Computed values

[r2SCAN + spin-orbit coupling + Boltzmann transport with a constant relaxation time] L12 NbRu3, r2SCAN structure (remark: the same calculation in r2SCAN missed its lab check on Hall coefficients for a constant mean free path): low-field ordinary Hall constant at 295 K (positive if hole-like) = 1.42 ×10⁻¹⁰ m³/C
[r2SCAN + spin-orbit coupling + Boltzmann transport with a constant mean free path] SrPd2Bi2 (space group P4/nmm), r2SCAN structure (remark: the same calculation in r2SCAN missed its lab check; without dispersion, so weakly bound layers or chains may lie too far apart; a component's sign depends on the scattering that is assumed; so anisotropic that a polycrystal's value can lie far from the mean): normal Hall coefficient at 295 K (low field along a, negative for n-type conduction) = 0.743 ×10⁻¹⁰ m³/C, weak-field ordinary Hall constant at 295 K for a c-axis field (positive if hole-like) = -0.147 ×10⁻¹⁰ m³/C, direction-averaged ordinary low-field Hall coefficient R_H at 295 K (negative for electrons) = 0.446 ×10⁻¹⁰ m³/C
[HSE06 + Boltzmann transport with a constant mean free path] CsCl-type LaTl, r2SCAN structure (remark: the same calculation in r2SCAN missed its lab check; the mean Hall coefficient's sign depends on the scattering that is assumed): low-field ordinary Hall constant at 295 K (positive if hole-like) = 0.602 ×10⁻¹⁰ m³/C
[PBEsol + Boltzmann transport with a constant relaxation time] ψ-Au3In2, r2SCAN structure (remark: the same calculation in r2SCAN missed its lab check on Hall coefficients for a constant mean free path; the lattice has imaginary phonons at 295 K in one or more functionals): normal Hall coefficient at 295 K (low field along a, negative for n-type conduction) = 0.769 ×10⁻¹⁰ m³/C, weak-field ordinary Hall constant at 295 K for a c-axis field (positive if hole-like) = 0.835 ×10⁻¹⁰ m³/C, direction-averaged ordinary low-field Hall coefficient R_H at 295 K (negative for electrons) = 0.791 ×10⁻¹⁰ m³/C
[LAK + Boltzmann transport with a constant mean free path] LaMg2Ni (space group Cmcm), r2SCAN structure, axes a < c < b (remark: the same calculation in r2SCAN missed its lab check; a component's sign depends on the scattering that is assumed; so anisotropic that a polycrystal's value can lie far from the mean): normal Hall coefficient at 295 K (low field along a, negative for n-type conduction) = 10.2 ×10⁻¹⁰ m³/C, ordinary Hall coefficient for B ∥ b and ω_cτ ≪ 1 at 295 K (R_H < 0 for electrons) = 2.25 ×10⁻¹⁰ m³/C, weak-field ordinary Hall constant at 295 K for a c-axis field (positive if hole-like) = -1.21 ×10⁻¹⁰ m³/C, direction-averaged ordinary low-field Hall coefficient R_H at 295 K (negative for electrons) = 3.73 ×10⁻¹⁰ m³/C
[LAK + Boltzmann transport with a constant mean free path] Pt3Ga7 (space group Im-3m), r2SCAN structure (remark: the same calculation in r2SCAN missed its lab check; the mean Hall coefficient's sign depends on the scattering that is assumed): low-field ordinary Hall constant at 295 K (positive if hole-like) = 2.67 ×10⁻¹⁰ m³/C
[HSE06 + Boltzmann transport with a constant mean free path] HfCuGa (space group P6_3/mmc), r2SCAN structure (remark: the same calculation in r2SCAN missed its lab check; the lattice has imaginary phonons at 295 K in one or more functionals): normal Hall coefficient at 295 K (low field along a, negative for n-type conduction) = 1.16 ×10⁻¹⁰ m³/C, weak-field ordinary Hall constant at 295 K for a c-axis field (positive if hole-like) = 4.58 ×10⁻¹⁰ m³/C, direction-averaged ordinary low-field Hall coefficient R_H at 295 K (negative for electrons) = 2.30 ×10⁻¹⁰ m³/C
[r2SCAN + spin-orbit coupling + Boltzmann transport with a constant relaxation time] ScRuP (space group P-62m), r2SCAN structure (remark: the same calculation in r2SCAN missed its lab check on Hall coefficients for a constant mean free path; so anisotropic that a polycrystal's value can lie far from the mean): normal Hall coefficient at 295 K (low field along a, negative for n-type conduction) = -0.047 ×10⁻¹⁰ m³/C, weak-field ordinary Hall constant at 295 K for a c-axis field (positive if hole-like) = 41.3 ×10⁻¹⁰ m³/C, direction-averaged ordinary low-field Hall coefficient R_H at 295 K (negative for electrons) = 13.7 ×10⁻¹⁰ m³/C
[PBEsol + Boltzmann transport with a constant relaxation time] NiAs-type RhBi, r2SCAN structure (remark: the same calculation in r2SCAN missed its lab check on Hall coefficients for a constant mean free path; the lattice has imaginary phonons at 295 K in one or more functionals; the mean Hall coefficient's sign depends on the scattering that is assumed): normal Hall coefficient at 295 K (low field along a, negative for n-type conduction) = 0.392 ×10⁻¹⁰ m³/C, weak-field ordinary Hall constant at 295 K for a c-axis field (positive if hole-like) = 1.09 ×10⁻¹⁰ m³/C, direction-averaged ordinary low-field Hall coefficient R_H at 295 K (negative for electrons) = 0.623 ×10⁻¹⁰ m³/C
[r2SCAN + spin-orbit coupling + Boltzmann transport with a constant mean free path] LuPdSn (space group P-62m), r2SCAN structure (remark: the same calculation in r2SCAN missed its lab check; so anisotropic that a polycrystal's value can lie far from the mean): normal Hall coefficient at 295 K (low field along a, negative for n-type conduction) = 0.990 ×10⁻¹⁰ m³/C, weak-field ordinary Hall constant at 295 K for a c-axis field (positive if hole-like) = 24.0 ×10⁻¹⁰ m³/C, direction-averaged ordinary low-field Hall coefficient R_H at 295 K (negative for electrons) = 8.67 ×10⁻¹⁰ m³/C
[r2SCAN + Boltzmann transport with a constant mean free path] YCu2Si2 (space group I4/mmm), r2SCAN structure (remark: this method missed its lab check): normal Hall coefficient at 295 K (low field along a, negative for n-type conduction) = 3.72 ×10⁻¹⁰ m³/C, weak-field ordinary Hall constant at 295 K for a c-axis field (positive if hole-like) = 2.44 ×10⁻¹⁰ m³/C, direction-averaged ordinary low-field Hall coefficient R_H at 295 K (negative for electrons) = 3.29 ×10⁻¹⁰ m³/C
[HSE06 + Boltzmann transport with a constant relaxation time] MgNi6Si6 (space group P6/mmm), r2SCAN structure (remark: the same calculation in r2SCAN missed its lab check on Hall coefficients for a constant mean free path; a component's sign depends on the scattering that is assumed; so anisotropic that a polycrystal's value can lie far from the mean): normal Hall coefficient at 295 K (low field along a, negative for n-type conduction) = -1.18 ×10⁻¹⁰ m³/C, weak-field ordinary Hall constant at 295 K for a c-axis field (positive if hole-like) = -0.426 ×10⁻¹⁰ m³/C, direction-averaged ordinary low-field Hall coefficient R_H at 295 K (negative for electrons) = -0.925 ×10⁻¹⁰ m³/C
[r2SCAN + spin-orbit coupling + Boltzmann transport with a constant relaxation time] Pd2Si (space group P-62m), r2SCAN structure (remark: the same calculation in r2SCAN missed its lab check on Hall coefficients for a constant mean free path; the mean Hall coefficient's sign depends on the scattering that is assumed): normal Hall coefficient at 295 K (low field along a, negative for n-type conduction) = 2.35 ×10⁻¹⁰ m³/C, weak-field ordinary Hall constant at 295 K for a c-axis field (positive if hole-like) = -7.35 ×10⁻¹⁰ m³/C, direction-averaged ordinary low-field Hall coefficient R_H at 295 K (negative for electrons) = -0.883 ×10⁻¹⁰ m³/C
[r2SCAN + spin-orbit coupling + Boltzmann transport with a constant mean free path] LaPdSn2 (space group Cmcm), r2SCAN structure, axes a < c < b (remark: the same calculation in r2SCAN missed its lab check; a component's sign depends on the scattering that is assumed; so anisotropic that a polycrystal's value can lie far from the mean): normal Hall coefficient at 295 K (low field along a, negative for n-type conduction) = 7.69 ×10⁻¹⁰ m³/C, ordinary Hall coefficient for B ∥ b and ω_cτ ≪ 1 at 295 K (R_H < 0 for electrons) = 1.58 ×10⁻¹⁰ m³/C, weak-field ordinary Hall constant at 295 K for a c-axis field (positive if hole-like) = -0.172 ×10⁻¹⁰ m³/C, direction-averaged ordinary low-field Hall coefficient R_H at 295 K (negative for electrons) = 3.03 ×10⁻¹⁰ m³/C
[HSE06 + Boltzmann transport with a constant mean free path] HfCuGe2 (space group P4/nmm), r2SCAN structure (remark: the same calculation in r2SCAN missed its lab check): normal Hall coefficient at 295 K (low field along a, negative for n-type conduction) = 5.24 ×10⁻¹⁰ m³/C, weak-field ordinary Hall constant at 295 K for a c-axis field (positive if hole-like) = 2.11 ×10⁻¹⁰ m³/C, direction-averaged ordinary low-field Hall coefficient R_H at 295 K (negative for electrons) = 4.19 ×10⁻¹⁰ m³/C
[PBEsol + Boltzmann transport with a constant relaxation time] ScIr3Si7 (space group R-3c), r2SCAN structure (remark: the same calculation in r2SCAN missed its lab check on Hall coefficients for a constant mean free path; its Fermi surface is small, so slight doping could change this greatly; the mean Hall coefficient's sign depends on the scattering that is assumed): normal Hall coefficient at 295 K (low field along a, negative for n-type conduction) = 35.4 ×10⁻¹⁰ m³/C, weak-field ordinary Hall constant at 295 K for a c-axis field (positive if hole-like) = -3.44 ×10⁻¹⁰ m³/C, direction-averaged ordinary low-field Hall coefficient R_H at 295 K (negative for electrons) = 22.5 ×10⁻¹⁰ m³/C
[HSE06 + Boltzmann transport with a constant mean free path] LuB4 (space group P4/mbm), r2SCAN structure (remark: the same calculation in r2SCAN missed its lab check; so anisotropic that a polycrystal's value can lie far from the mean): normal Hall coefficient at 295 K (low field along a, negative for n-type conduction) = -2.49 ×10⁻¹⁰ m³/C, weak-field ordinary Hall constant at 295 K for a c-axis field (positive if hole-like) = -10.1 ×10⁻¹⁰ m³/C, direction-averaged ordinary low-field Hall coefficient R_H at 295 K (negative for electrons) = -5.03 ×10⁻¹⁰ m³/C
[HSE06 + Boltzmann transport with a constant mean free path] TlCu2Se2 (space group I4/mmm), r2SCAN structure (remark: the same calculation in r2SCAN missed its lab check; so anisotropic that a polycrystal's value can lie far from the mean): normal Hall coefficient at 295 K (low field along a, negative for n-type conduction) = 2.34 ×10⁻¹⁰ m³/C, weak-field ordinary Hall constant at 295 K for a c-axis field (positive if hole-like) = 3.82 ×10⁻¹⁰ m³/C, direction-averaged ordinary low-field Hall coefficient R_H at 295 K (negative for electrons) = 2.83 ×10⁻¹⁰ m³/C
[PBEsol + Boltzmann transport with a constant relaxation time] Li3Tl (space group Fm-3m), r2SCAN structure (remark: the same calculation in r2SCAN missed its lab check on Hall coefficients for a constant mean free path): low-field ordinary Hall constant at 295 K (positive if hole-like) = 1.15 ×10⁻¹⁰ m³/C
[HSE06 + Boltzmann transport with a constant relaxation time] Ta2Se (space group P4/nmm), r2SCAN structure (remark: the same calculation in r2SCAN missed its lab check on Hall coefficients for a constant mean free path; without dispersion, so weakly bound layers or chains may lie too far apart; the mean Hall coefficient's sign depends on the scattering that is assumed; so anisotropic that a polycrystal's value can lie far from the mean): normal Hall coefficient at 295 K (low field along a, negative for n-type conduction) = 0.425 ×10⁻¹⁰ m³/C, weak-field ordinary Hall constant at 295 K for a c-axis field (positive if hole-like) = 4.65 ×10⁻¹⁰ m³/C, direction-averaged ordinary low-field Hall coefficient R_H at 295 K (negative for electrons) = 1.83 ×10⁻¹⁰ m³/C
[LAK + Boltzmann transport with a constant relaxation time] BaPtCd2 (space group Cmcm), r2SCAN structure, axes a < c < b (remark: the same calculation in r2SCAN missed its lab check on Hall coefficients for a constant mean free path; a component's sign depends on the scattering that is assumed; so anisotropic that a polycrystal's value can lie far from the mean): normal Hall coefficient at 295 K (low field along a, negative for n-type conduction) = 4.01 ×10⁻¹⁰ m³/C, ordinary Hall coefficient for B ∥ b and ω_cτ ≪ 1 at 295 K (R_H < 0 for electrons) = 3.11 ×10⁻¹⁰ m³/C, weak-field ordinary Hall constant at 295 K for a c-axis field (positive if hole-like) = -0.312 ×10⁻¹⁰ m³/C, direction-averaged ordinary low-field Hall coefficient R_H at 295 K (negative for electrons) = 2.27 ×10⁻¹⁰ m³/C
[HSE06 + Boltzmann transport with a constant relaxation time] Ca2Pd2Cd (space group Immm), r2SCAN structure, axes a < b < c (remark: the same calculation in r2SCAN missed its lab check on Hall coefficients for a constant mean free path): normal Hall coefficient at 295 K (low field along a, negative for n-type conduction) = -1.53 ×10⁻¹⁰ m³/C, ordinary Hall coefficient for B ∥ b and ω_cτ ≪ 1 at 295 K (R_H < 0 for electrons) = -1.21 ×10⁻¹⁰ m³/C, weak-field ordinary Hall constant at 295 K for a c-axis field (positive if hole-like) = -1.70 ×10⁻¹⁰ m³/C, direction-averaged ordinary low-field Hall coefficient R_H at 295 K (negative for electrons) = -1.48 ×10⁻¹⁰ m³/C
[HSE06 + Boltzmann transport with a constant relaxation time] CsCl-type NiAl, r2SCAN structure (remark: the same calculation in r2SCAN missed its lab check on Hall coefficients for a constant mean free path): low-field ordinary Hall constant at 295 K (positive if hole-like) = 0.406 ×10⁻¹⁰ m³/C
[r2SCAN + spin-orbit coupling + Boltzmann transport with a constant relaxation time] LuCu2 (space group Imma), r2SCAN structure, axes a < b < c (remark: the same calculation in r2SCAN missed its lab check on Hall coefficients for a constant mean free path): normal Hall coefficient at 295 K (low field along a, negative for n-type conduction) = -0.318 ×10⁻¹⁰ m³/C, ordinary Hall coefficient for B ∥ b and ω_cτ ≪ 1 at 295 K (R_H < 0 for electrons) = 0.051 ×10⁻¹⁰ m³/C, weak-field ordinary Hall constant at 295 K for a c-axis field (positive if hole-like) = 1.52 ×10⁻¹⁰ m³/C, direction-averaged ordinary low-field Hall coefficient R_H at 295 K (negative for electrons) = 0.417 ×10⁻¹⁰ m³/C
[HSE06 + Boltzmann transport with a constant relaxation time] LaMgAg (space group P-62m), r2SCAN structure (remark: the same calculation in r2SCAN missed its lab check on Hall coefficients for a constant mean free path): normal Hall coefficient at 295 K (low field along a, negative for n-type conduction) = 1.43 ×10⁻¹⁰ m³/C, weak-field ordinary Hall constant at 295 K for a c-axis field (positive if hole-like) = 10.4 ×10⁻¹⁰ m³/C, direction-averaged ordinary low-field Hall coefficient R_H at 295 K (negative for electrons) = 4.42 ×10⁻¹⁰ m³/C
[HSE06 + Boltzmann transport with a constant mean free path] tetragonal Mo2B (space group I4/mcm), r2SCAN structure (remark: the same calculation in r2SCAN missed its lab check; the lattice has imaginary phonons at 295 K in one or more functionals): normal Hall coefficient at 295 K (low field along a, negative for n-type conduction) = -2.67 ×10⁻¹⁰ m³/C, weak-field ordinary Hall constant at 295 K for a c-axis field (positive if hole-like) = -0.839 ×10⁻¹⁰ m³/C, direction-averaged ordinary low-field Hall coefficient R_H at 295 K (negative for electrons) = -2.06 ×10⁻¹⁰ m³/C
[PBEsol + Boltzmann transport with a constant relaxation time] PdHg (space group P2_13), r2SCAN structure (remark: the same calculation in r2SCAN missed its lab check on Hall coefficients for a constant mean free path): low-field ordinary Hall constant at 295 K (positive if hole-like) = -0.317 ×10⁻¹⁰ m³/C
[r2SCAN + spin-orbit coupling + Boltzmann transport with a constant mean free path] LuNi4P2 (space group P42/mnm), r2SCAN structure (remark: the same calculation in r2SCAN missed its lab check): normal Hall coefficient at 295 K (low field along a, negative for n-type conduction) = 1.33 ×10⁻¹⁰ m³/C, weak-field ordinary Hall constant at 295 K for a c-axis field (positive if hole-like) = 5.82 ×10⁻¹⁰ m³/C, direction-averaged ordinary low-field Hall coefficient R_H at 295 K (negative for electrons) = 2.83 ×10⁻¹⁰ m³/C
[PBEsol + Boltzmann transport with a constant relaxation time] HfCu2P2 (space group P-3m1), r2SCAN structure (remark: the same calculation in r2SCAN missed its lab check on Hall coefficients for a constant mean free path; the mean Hall coefficient's sign depends on the scattering that is assumed): normal Hall coefficient at 295 K (low field along a, negative for n-type conduction) = -4.09 ×10⁻¹⁰ m³/C, weak-field ordinary Hall constant at 295 K for a c-axis field (positive if hole-like) = 18.3 ×10⁻¹⁰ m³/C, direction-averaged ordinary low-field Hall coefficient R_H at 295 K (negative for electrons) = 3.35 ×10⁻¹⁰ m³/C
[PBEsol + Boltzmann transport with a constant mean free path] ullmannite-type PdSbTe, r2SCAN structure (remark: the same calculation in r2SCAN missed its lab check; the mean Hall coefficient's sign depends on the scattering that is assumed): low-field ordinary Hall constant at 295 K (positive if hole-like) = 0.509 ×10⁻¹⁰ m³/C
[HSE06 + Boltzmann transport with a constant mean free path] B19 WIr (space group Pmma), r2SCAN structure, axes b < a < c (remark: the same calculation in r2SCAN missed its lab check): normal Hall coefficient at 295 K (low field along a, negative for n-type conduction) = 1.94 ×10⁻¹⁰ m³/C, ordinary Hall coefficient for B ∥ b and ω_cτ ≪ 1 at 295 K (R_H < 0 for electrons) = 1.77 ×10⁻¹⁰ m³/C, weak-field ordinary Hall constant at 295 K for a c-axis field (positive if hole-like) = 0.709 ×10⁻¹⁰ m³/C, direction-averaged ordinary low-field Hall coefficient R_H at 295 K (negative for electrons) = 1.47 ×10⁻¹⁰ m³/C
[HSE06 + Boltzmann transport with a constant mean free path] Pd5HgAs (space group P4/mmm), r2SCAN structure (remark: the same calculation in r2SCAN missed its lab check; a component's sign depends on the scattering that is assumed): normal Hall coefficient at 295 K (low field along a, negative for n-type conduction) = 3.02 ×10⁻¹⁰ m³/C, weak-field ordinary Hall constant at 295 K for a c-axis field (positive if hole-like) = 1.36 ×10⁻¹⁰ m³/C, direction-averaged ordinary low-field Hall coefficient R_H at 295 K (negative for electrons) = 2.47 ×10⁻¹⁰ m³/C